[DFT-PBEsol] Hg4AgPd4 (I4/mmm) (remark: doubtful: the cell and its end members may not have kept one structure): enthalpy of mixing ΔH_mix from the I4/mmm end members Hg4Ag5 and Hg4Pd5 = -17.12 meV per atom